Simulation summary

When Fe substituting for Ge in A15 Mo3Ge [Pm-3n] (1 in 8) is calculated with DFT (LDA) (remark: doubtful: it includes the strain energy of another functional's geometry), the substitution energy is 1.27 eV.
When Ta3Cu [Pm-3n, No. 223] is calculated with HLE17, the density of states within about 0.4 eV of the Fermi level is 1.136 states/eV per atom.